First-principles data

| formula | symmetry | case | theory | remark | result |
|---|---|---|---|---|---|
| α-quartz SiO<sub>2</sub> | P3<sub>2</sub>21, trigonal | H<sub>i</sub>-C<sub>Si</sub> pair, M<sub>tot</sub> = 0 μ_B at q = +1, M<sub>tot</sub> = 1 μ_B at q = 0, metastable state at q = +1 | DD-r2SCAN | it has rearranged away from the named sites; one charge is never the lowest (negative U); one vibration describes it poorly; such values missed their lab check | Huang Rhys factor (charge +1, from the geometry of charge 0) 41; effective phonon energy (charge +1, along the +1/0 configuration coordinate) 68 meV; Huang Rhys factor (charge 0, from the geometry of charge +1) 29; effective phonon energy (charge 0, along the +1/0 configuration coordinate) 73 meV; emission width at 0 K (electron capture at charge +1) 0.56 eV; emission width at 0 K (hole capture at charge 0) 0.87 eV |
| 4H-SiC | P63mc | Mg on Si's site next to Si on C's site, on the quasi-cubic site of C and the quasi-cubic site of Si, net spin 1 μB at charge +3 and 2 μB at charge +2 | HISS | it has rearranged away from the named sites; one charge is never the lowest (negative U); one vibration describes it poorly; such values missed their lab check | Huang Rhys factor (charge +3, from the geometry of charge +2) 22; effective phonon energy (charge +3, along the +3/+2 configuration coordinate) 22 meV; Huang Rhys factor (charge +2, from the geometry of charge +3) 29; effective phonon energy (charge +2, along the +3/+2 configuration coordinate) 25 meV; emission width at 0 K (electron capture at charge +3) 0.30 eV; emission width at 0 K (hole capture at charge +2) 0.28 eV |
| zinc-blende ZnS | F-43m | S on Zn's site, net spin 0 μB at charge 0 and 1 μB at charge -1 | r²SCAN | a lower electronic state was found; one vibration describes it poorly; such values missed their lab check | Huang Rhys factor (charge 0, from the geometry of charge -1) 44; effective phonon energy (charge 0, along the 0/-1 configuration coordinate) 17 meV; Huang Rhys factor (charge -1, from the geometry of charge 0) 67; effective phonon energy (charge -1, along the 0/-1 configuration coordinate) 18 meV; emission width at 0 K (hole capture at charge -1) 0.23 eV |
| GaN | - | H<sub>i</sub>-F<sub>i</sub> pair, spin-polarized, total moment 0 μB at charge state +2 and 1 μB at charge state +1 | DD-r2SCAN | the same atoms are lower as another defect; it has rearranged away from the named sites; one vibration describes it poorly; from an extrapolated curve; such values missed their lab check | Huang Rhys factor (charge +2, from the geometry of charge +1) 55; Huang Rhys factor (charge +1, from the geometry of charge +2) 130 |